Simulation summary

We ran DFT-PBEsol on Au on the Zn site (Au$_{Zn}$) in zincite (zinc oxide) (charge -1, Au relaxed off the site) and found that its gold–oxygen separation for the 3rd to 4th closest O atoms in the combined coordination environment of Au and its starting site is 2.57 Å and its radial force constant for the 3rd to 4th shortest Au–O contacts (counting O atoms neighbouring Au or its unrelaxed site) is 1.0 eV/Å².